DFT results

We ran PBE on TiMoN2 in P3m1 (-3% biaxial strain in the (0001) plane) and found that its strain normal to the (0001) plane is 1.511 %.

When RuLuB in P$\bar{6}$2m (biaxial ε$_∥$ = -1%, (0001) plane) is calculated with PBEsol, the strain normal to the (0001) plane is 1.074 %.